{"formula": "InGaAl2Sb4", "sg": "Cm", "xc": "PBEsol", "bulk modulus [GPa]": 50}
{"formula": "Sn2Zn3MgGe2N8", "sg": "No. 1", "xc": "PET-OMat-S (machine-learned potential)", "bulk modulus [GPa]": 137}
{"formula": "Sr4BaO5", "sg": "No. 71", "xc": "MACE-MPA-0+D3(BJ) (machine-learned potential)", "bulk modulus [GPa]": 87}
{"formula": "In2PSb", "sg": "No. 160", "xc": "SevenNet-0 (machine-learned potential)", "bulk modulus [GPa]": 38}
{"formula": "GaIn3P2As2", "sg": "No. 6", "xc": "r2SCAN", "bulk modulus [GPa]": 65}
{"formula": "Al2GaInSe6", "sg": "No. 146", "xc": "PET-OMAD-S (machine-learned potential)", "bulk modulus [GPa]": 73}
{"formula": "Ge5Si9", "sg": "No. 160", "xc": "PET-OMat-S (machine-learned potential)", "bulk modulus [GPa]": 75}
{"formula": "Cd3ZnTe2Se2", "sg": "Amm2", "xc": "Stillinger-Weber (force field)", "bulk modulus [GPa]": 52}